| Compound | Space group | Case | Method | Frequency ω at which the normalized cumulative κL of 100 nm grains reaches 50% [cm⁻¹] | Frequency ω at which the normalized cumulative κL of 100 nm grains reaches 90% [cm⁻¹] |
|---|---|---|---|---|---|
| BaSr3Si2 | Pmc21 | at 600 K | r2SCAN meta-GGA | 38 | 121 |
| molybdenum triiodide (MoI3) | P6_3/mcm, hexagonal | at 600 K | r²SCAN+U+rVV10 | 36 | 121 |
| Ca2GaRhO5 | Cmc2_1, orthorhombic | at 300 K | r2SCAN meta-GGA | 114 | 267 |
| palladium diphosphide (PdP2) | Pa-3, cubic | at 600 K | r2SCAN meta-GGA | 108 | 230 |
| SrGaAlSe4 | P4/nbm | at 600 K | r²SCAN+rVV10 | 52 | 144 |
| monoclinic strontium metaniobate | - | at 300 K | r2SCAN meta-GGA | 76 | 229 |
| AgCdInS3 | Cm, monoclinic | at 300 K | r²SCAN+rVV10 | 46 | 116 |
| SrPdF4 | I4/mcm, tetragonal | at 300 K | r2SCAN meta-GGA | 60 | 147 |
| CaAgBi | P6_3mc, hexagonal | at 300 K | r²SCAN+rVV10 | 41 | 153 |
| BaSb | P-6m2, hexagonal | at 300 K | r²SCAN+rVV10 | 48 | 90 |
| SrCa2P2 | P-3m1, trigonal | at 300 K | r²SCAN+rVV10 | 76 | 241 |
| Ca2HfSnO6 | P2_1/c, monoclinic | at 600 K | r2SCAN meta-GGA | 79 | 298 |
| Al2TeS4 | I4/m, tetragonal | at 600 K | r2SCAN meta-GGA | 63 | 235 |
| Mg2Co3O8 | P63mc | at 300 K | r²SCAN+U | 118 | 226 |
| Cs2LiMnO4 | Cmc2_1, orthorhombic | at 300 K | r²SCAN+U | 37 | 178 |
| PbSb2O6 | P-31m | at 300 K | r2SCAN meta-GGA | 120 | 317 |
| vaterite-type gadolinium borate | C2/c, monoclinic | at 600 K | r2SCAN meta-GGA | 71 | 334 |
| NaBeAs | P63/mmc | at 300 K | r2SCAN meta-GGA | 115 | 349 |
| ZnGeTeO6 | P312 | at 300 K | r2SCAN meta-GGA | 98 | 347 |
| tellurium trioxide (TeO3) | Pnna, orthorhombic | at 300 K | r2SCAN meta-GGA | 85 | 219 |
| zinc borate phosphate (Zn3(BO3)(PO4)) | Cm, monoclinic | at 300 K | r2SCAN meta-GGA | 56 | 193 |
| Zn2GaCr3Se8 | R-3m, rhombohedral | at 300 K | r2SCAN meta-GGA | 58 | 147 |
| Ca2OTe | P4/nmm, tetragonal | at 300 K | r2SCAN meta-GGA | 74 | 271 |
| marcasite-type RuP2 | Pnnm | at 300 K | r2SCAN meta-GGA | 161 | 314 |
| calcium chromite (CaCr2O4) | Pmmn, orthorhombic | at 300 K | r²SCAN+U | 127 | 285 |
| SrWN3 | P1, triclinic | at 600 K | r2SCAN meta-GGA | 76 | 170 |
| ZnBeTe2 | Cm, monoclinic | at 600 K | r²SCAN+rVV10 | 60 | 108 |
| AgMg(CO3)2 | P-1, triclinic | at 600 K | r2SCAN meta-GGA | 88 | 246 |
| La2TeS2 | Immm, orthorhombic | at 300 K | r²SCAN+rVV10 | 71 | 224 |
| HgGa4P4Se | R3m, rhombohedral | at 300 K | r2SCAN meta-GGA | 94 | 165 |
| tephroite (manganese orthosilicate) | - | at 600 K | r²SCAN+U | 79 | 425 |
| Ba3LaInSe6 | R-3c, rhombohedral | at 300 K | r²SCAN+rVV10 | 42 | 122 |